Computed values

Task: estimate the r2SCAN molecular dynamics result for one impact of a neutral 50 eV Ar atom on (2×1)-reconstructed silicon (100) surface with one hydrogen atom bonded to each dimer atom (incident at 55° from the normal, on a line that passes 1.74 Å from H 1.4 Å above the top and 0.54 Å from H 1.4 Å above the top, slab at 0 K, depths below the host's highest atom, negative above it) (remark: one trajectory, not a mean).
Answer: distance from the projectile to its nearest atom (at 0.8 fs) 3.00 Å, distance from the projectile to its nearest atom (at 5 fs) 2.51 Å, distance from the projectile to its nearest atom (at 9.2 fs) 2.12 Å, distance from the projectile to its nearest atom (at 13.4 fs) 1.93 Å, distance from the projectile to its nearest atom (at 17.6 fs) 2.00 Å and distance from the projectile to its nearest atom (at 21.9 fs) 2.38 Å

Q: What does RPBE//r2SCAN+rVV10 give for the etch reaction SnO2(s) + 4 iPrOH(g) → Sn(OiPr)4(g) + 2 H2O(g) of bulk solid phase of SnO₂ (P42/mnm) (remark: only r2SCAN+rVV10 has a lab check's verdict)?
A: The overall reaction energy per atom removed is 1.17 eV.

Task: estimate the HSE06 on r2SCAN geometries result for a Ga atom (bonded to 4 O; 2.39 Å from the defect) at an O vacancy holding two H (charge +2; as one H on metal and a hydroxyl; the missing O was bonded to 2 In, 1 Ga and 1 Zn; nearest metals Zn at 1.8 Å, Ga at 1.9 Å, In at 2.8 Å, In at 2.8 Å and In at 3.2 Å) in amorphous multicomponent oxide with In, Ga and Zn cations in a mole ratio of 3:2:1 (remark: such values missed their lab check; a learned potential made the glass).
Answer: quadrupole coupling C_Q of ⁷¹Ga -8.3 MHz

Task: estimate the G0W0@ωB97X-D3(BJ)//ωB97X-D3(BJ) result for gaseous GeMe(OMe)2 (name: dimethoxo(methyl)germanium) (remark: not checked against measurements).
Answer: binding energy of occupied level 1 (counted from the highest, with levels of like energy grouped) 8.1 eV, binding energy of occupied level 2 (counted from the highest, with levels of like energy grouped) 10.3 eV, binding energy of occupied level 3 (counted from the highest, with levels of like energy grouped) 10.6 eV, binding energy of occupied level 4 (counted from the highest, with levels of like energy grouped) 10.9 eV, binding energy of occupied level 5 (counted from the highest, with levels of like energy grouped) 11.2 eV and binding energy of occupied level 6 (counted from the highest, with levels of like energy grouped) 11.6 eV

Q: What does HSE06 give for C_Ge-N_Ge in diamond-cubic Ge (Fd3̄m) (at the measured lattice, charge -2, spin 1/2, about C1 symmetry, nucleus: Ge with 4 Ge at 2.45 to 2.53 Å, 2.53 Å from the atom with the most spin) (remark: probably depends on the cell's size)?
A: The net spin on the atom (in its Voronoi cell) is 0.068 electrons, the net s spin on the atom (in its PAW sphere) is 0.007 electrons, the net p spin on the atom (in its PAW sphere) is 0.031 electrons and the net d spin on the atom (in its PAW sphere) is 0.002 electrons.

Task: estimate the result of a mean-field microkinetic model on optB88-vdW//rev-vdW-DF2 (worse than guessing on published processes) for thermal ALD of RhAl on Al/Rh-terminated RhAl(110) from Rh(acac)3, then Al(CH3)2Cl, then H2 (doses: 10 Pa for 2 s then 100 Pa for 10 s then 100 Pa for 10 s, with 5 s purges, acac: acetylacetonate) (remark: this model missed its lab check; the model has no sink for the precursor's carbon, so any that stays limits growth; no growth of RhAl, with solid Al2O3 favoured; that may be false, as this functional puts deposition too far uphill; not yet steady).
Answer: net Al growth per cycle (200 °C) 0.060 atoms/nm², net Al growth per cycle (300 °C) 0.079 atoms/nm² and net Rh growth per cycle (300 °C) 0.0092 atoms/nm²

Task: estimate the HSE06 result for interstitial O near the interface of amorphous HfO2 on amorphous In3GaZn2O8 (5.1 Å into the amorphous HfO2 from interface 1, bonded to 3 Hf + 1 O at charge +2, bonded to 3 Hf at charge -2) (remark: one site in one model; one charge is only metastable; the glass itself may hold the carrier; the defect moves or rebonds away from this site; a charge may be bound only by the small cell; this method missed its lab check).
Answer: transition level above valence band of amorphous In3GaZn2O8 (+2/+1) -0.20 eV, transition level below conduction band of amorphous In3GaZn2O8 (+2/+1) 2.46 eV, transition level above valence band of amorphous HfO2 (+2/+1) 0.25 eV, transition level below conduction band of amorphous HfO2 (+2/+1) 5.31 eV, transition level above valence band of amorphous In3GaZn2O8 (+1/0) -0.36 eV and transition level below conduction band of amorphous In3GaZn2O8 (+1/0) 2.63 eV

Q: What does LDA give for B3-type Zn₀.₆₇Mg₀.₃₃O:Si with cation-site occupancies of 4.17% Si and 4.17% compensating vacancies (stress-free, one quasi-random Zn28Mg16Si2O48 cell) (remark: not checked against measurements)?
A: The lattice constant a is 4.495 Å.

Task: estimate the ωB97X-D3(BJ) result for the transition state of the gas-phase insertion MoCp2Cl2 + SiF2 → Mo(SiClF2)Cp2Cl (singlet path) (remark: spin-contaminated).
Answer: magnitude of the imaginary frequency 495 cm-1, total Hirshfeld charge on the first reactant's atoms 0.30 e and magnitude of the net spin population on the first reactant's atoms 0.25

Task: estimate the LAK on r2SCAN geometries result for an O atom (bonded to 2 In and 1 Ga; 3.60 Å from the defect) at an O vacancy holding one H (charge +1; as H on metal; the missing O was bonded to 2 In and 2 Zn; nearest metals Zn at 1.7 Å, Zn at 1.8 Å, In at 2.5 Å, In at 2.7 Å and Zn at 3.6 Å) in amorphous In-Ga-Zn oxide (In:Ga:Zn = 3:1:1) (remark: such values missed their lab check; a learned potential made the glass).
Answer: quadrupole coupling C_Q of ¹⁷O 5.64 MHz

Task: estimate the r2SCAN on HSE06 geometries result for Al on Y's site next to Ge on Y's site in cubic Y2O3 (Ia-3) (charge 0, spin 1/2, on the Y site with 6 O at a mean 2.28 Å and the Y site with 6 O at a mean 2.28 Å, about C1 symmetry, nucleus: Y with 6 O at 2.25 to 2.37 Å, 3.79 Å from the atom with the most spin) (remark: this charge is never the stable one; the isotropic part lacks core polarization).
Answer: isotropic ⁸⁹Y hyperfine coupling a -7.93 MHz and axial ⁸⁹Y hyperfine coupling b (A∥ = a + 2b) -0.86 MHz

Task: estimate the CCSD(T)//ωB97X-D3(BJ) result for the gas-phase dissociative ionization e⁻ + NbEtF4 → NbF4 + C2H5⁺ + 2 e⁻ (remark: not checked against measurements).
Answer: thermochemical threshold energy at 0 K 10.37 eV

Q: What does LAK on r2SCAN geometries give for an In atom (bonded to 5 O; 3.85 Å from the defect) at an O vacancy (charge 0; the missing O was bonded to 2 In and 1 Zn; nearest metals Zn at 1.6 Å, In at 1.7 Å, In at 1.8 Å, In at 3.3 Å and Zn at 3.6 Å) in amorphous ternary oxide containing indium and zinc in a mole ratio of 1 to 2 (remark: such values missed their lab check, which had only other elements; a learned potential made the glass)?
A: The quadrupole coupling C_Q of ¹¹⁵In is 196 MHz.

Task: estimate the HSE06 result for a Si dangling bond (backed by three Si, a centre of the Pb family) with added OH near the interface of SiO₂ on (001)-oriented Si (structure model 3) (0.9 Å into the Si from interface 1) (remark: one site in one model; one charge is only metastable; a lower structure may be missing; the passivant also bonds to other atoms; its rebonding leaves an atom further out short of a bond; its depth differs with its charge; this method missed its lab check).
Answer: transition level above valence band of Si (+2/+1) -0.11 eV

Q: What does HSE06 (partly with r2SCAN force constants) + T-matrix give for As on O's site in MgO (Fm-3m) (charge +1, 2 unpaired electrons) (remark: not checked against measurements; the defect's scattering is probably a little low; a charged defect's resonance can depend on the cell's size; leaves out scattering by the defect's spin or reorientation)?
A: The lowest resonant phonon-scattering frequency (sharp or broad, from the scattering phase shifts) is 3.7 THz.

Task: estimate the PBEsol result for antipolar orthorhombic Pbca HfO₂ with a lanthanum cation fraction of 6.25% and a compensating oxygen-vacancy concentration of 1.56% of O sites (clamped to the polar phase's (111) plane at +3% biaxial strain, in its own lowest orientation, one quasi-random Hf30La2O63 cell) (remark: not checked against measurements).
Answer: energy relative to the polar Pca21 film -12.6 meV per formula unit

Q: What does transition-state theory with Eckart tunneling on ωB97M-V//ωB97X-D3(BJ) give for the gas-phase abstraction Ir(Me-amd)(CO)2 + Cl → Ir(CH3NC(CH3)NCH2)(CO)2 + HCl (Me-amd: N,N'-dimethylacetamidinate) (remark: not checked against measurements; in ωB97M-V at 300 °C it's limited by collisions, so only an upper bound; overstated, as the saddle lies below the reactants; the pair may be trapped as a complex)?
A: The log10 of the reaction probability per collision (100 °C, high-pressure limit) is 0.0, the log10 of the reaction probability per collision (200 °C, high-pressure limit) is 0.0, the log10 of the reaction probability per collision (300 °C, high-pressure limit) is -0.2 and the log10 of the reaction probability per collision (400 °C, high-pressure limit) is -0.4.

Q: What does r2SCAN+rVV10 give for the reconstructed C54 TiSi₂(001) slab with 7.7 F per nm² adsorbed (1.57 nm² cell) (remark: a rebuilt layer, which a real surface needn't reach)?
A: The number of broken back bonds in the cell is 35.

Task: estimate the PBEsol on HSE06 geometries result for Al on Si's site next to C on Si's site in 3C-SiC (F-43m) (3C polytype, charge 0, spin 1/2, about Cs symmetry).
Answer: net spin on all the Al atoms 0.04 electrons, net spin on all the C atoms 0.89 electrons and net spin on all the Si atoms 0.07 electrons

Q: What does PBEsol give for HfO₂:(Ca,Nb) in the polar Pca2₁ phase, on 6.25% and 12.5% of cation sites respectively (stress-free, one quasi-random Hf26Nb4Ca2O64 cell) (remark: not checked against measurements)?
A: The lattice constant a is 5.230 Å, the lattice constant b is 5.014 Å and the lattice constant c is 5.060 Å.

Task: estimate the RPBE ΔSCF on r2SCAN+rVV10 geometries result for a C atom (in C10H9Ni; bonded to 2 C, and to 3 Mo of the surface) of reacted NiCp2 (split into C10H9Ni (on Mo) and H (on Mo)) on bare Mo(110) (coverage 0.89 per nm²) (remark: its lab check passed, but had no case like this; other products may be lower).
Answer: core-level C 1s binding energy (from the Fermi level, calibrated to one measured line) 283.68 eV

Q: What does optB86b-vdW give for a bilayer of GaSe-type GaInS2 (S-Ga-In-S from the bottom) sliding from AbbA BccB to AbbA CaaC stacking (sites lettered from the bottom, anions in capitals) (remark: not checked against measurements)?
A: The lattice constant (fixed at the lone layer's) is 3.724 Å, the change in the electrostatic potential step (vacuum above minus below) is 11.1 mV, the switchable 2D polarization (half the magnitude of the change in the vertical dipole per area) is 0.049 pC/m and the peak interlayer shear stress (out of AbbA BccB stacking) is 342 MPa.

Task: estimate the HSE06 result for Ta_Hf-Y_Hf in o-HfO₂ (Pca2₁) (in its lowest form at each charge) (remark: the supercell may bias an open shell's anisotropy; not checked against measurements).
Answer: slope of the formation energy with tensile biaxial strain in the (001) plane (charge -1, Fermi level at the valence band top) -93 meV/% and slope of the formation energy with tensile strain under uniaxial stress along [100] (charge -1, Fermi level at the valence band top) 5 meV/%

Task: estimate the rev-vdW-DF2 result for an ordered monolayer of the phosphonic acid C18H39O3P (R-PO(OH)2 → RPO3* + H2, R = octadecyl) on pristine (111) facet of Al (4.15 molecules per nm², 2 per cell) (remark: this kind of calculation missed its lab check; such changes were mostly too negative; a thicker slab binds a little more weakly).
Answer: change in work function on coating -1.11 eV

Q: What does transition-state theory with Eckart tunneling on PW6B95-D3(BJ)//ωB97X-D3(BJ) give for the gas-phase protolysis Pt(MeCp)(CH3)3 + CH₃SH → Pt(CH₃S)(CH₃)₃ + MeCpH (MeCpH: 1-methylcyclopentadiene) (remark: the same calculation in ωB97M-V missed its lab check on rates; part of the path wasn't followed, so the barrier may be higher)?
A: The log10 of the rate constant in cm³ molecule⁻¹ s⁻¹ (100 °C, high-pressure limit) is -21.9, the log10 of the rate constant in cm³ molecule⁻¹ s⁻¹ (200 °C, high-pressure limit) is -20.4, the log10 of the rate constant in cm³ molecule⁻¹ s⁻¹ (300 °C, high-pressure limit) is -19.5 and the log10 of the rate constant in cm³ molecule⁻¹ s⁻¹ (400 °C, high-pressure limit) is -18.7.

Q: What does HSE06 give for Ga_As-Si_As in zinc blende AsGa (charge 0, spin 1/2, about C1 symmetry, nucleus: Ga with 3 Ga at 2.39 to 2.52 Å, part of the defect and with the most spin) (remark: sensitive to the k-mesh)?
A: The net spin on the atom (in its Voronoi cell) is 0.232 electrons, the net s spin on the atom (in its PAW sphere) is -0.002 electrons, the net p spin on the atom (in its PAW sphere) is 0.199 electrons and the net d spin on the atom (in its PAW sphere) is 0.010 electrons.

Q: What does r2SCAN give for B on C's site next to Mg on C's site in C (Fd-3m) (charge -1, C3v symmetry, local vibrational mode: the only one, 2-fold degenerate)?
A: The share of the mode's kinetic energy (on the defect's B) is 0.33, the share of the mode's kinetic energy (on a C 1.51 Å from the defect's B, the highest in share of 3 such) is 0.17, the share of the mode's kinetic energy (on a C 1.51 Å from the defect's B, the 2nd highest in share of 3 such) is 0.15 and the share of the mode's kinetic energy (on a C 1.51 Å from the defect's B, the 3rd highest in share of 3 such) is 0.15.

Q: What does r2SCAN+rVV10//rev-vdW-DF2 give for CCHNH₂ on Co/Si-terminated CoSi₂(110) (remark: the same calculation in rev-vdW-DF2 missed its lab check)?
A: The formation energy (against CH4(g), NH3(g) and H2(g)) is 2.79 eV.

Task: estimate the r2SCAN+rVV10 result for (Bi, Sc) co-substituted perovskite CaTiO₃ (4 Bi on Ca sites and 4 Sc on Ti sites per 8 formula units) (one quasi-random cell, stress-free) (remark: not checked against measurements; the perovskite cell's tilts and polarity may come from its cation order).
Answer: energy relative to 0.5 perovskite CaTiO3 + 0.5 perovskite BiScO3 108.2 meV per formula unit

Q: What does LDA on r2SCAN+rVV10 geometries give for a shorted capacitor of polar (Pca21) Hf0.5Zr0.5O2 (111) between Rh(111) electrodes (6 cation planes thick, ordered alloy, fcc Rh strained to fit the film, abrupt single-domain model, polarization counted from cubic fluorite, with 1/2 O added for each outermost cation at its top interface, polarized away from the top interface) (remark: not checked against measurements)?
A: The out-of-plane electric field in the film (negative if it opposes the polarization) is -2.5 MV/cm.

Q: What does LAK on r2SCAN geometries give for an O atom (bonded to 1 Ga and 2 Zn; 2.07 Å from the defect) at interstitial H (charge +1; as a hydroxyl; nearest metals Ga at 2.4 Å, Zn at 2.5 Å, Ga at 2.7 Å, Zn at 2.8 Å and In at 2.9 Å) in amorphous In-Ga-Zn oxide (In:Ga:Zn = 1:1:2) (remark: such values missed their lab check; a learned potential made the glass)?
A: The quadrupole coupling C_Q of ¹⁷O is 3.28 MHz.

Q: What does r2SCAN give for an In atom (neighbours O at 2.07, 2.10, 2.12, 2.21 and 2.22 Å; nearest metal Zn at 3.15 Å) in amorphous multicomponent oxide with In, Ga and Zn cations in a mole ratio of 2:1:1 (defect-free, quenched sample 8) (remark: not checked against measurements; a learned potential made the glass)?
A: The initial-state In 1s binding-energy shift (relative to its element's mean in the defect-free film) is -0.07 eV.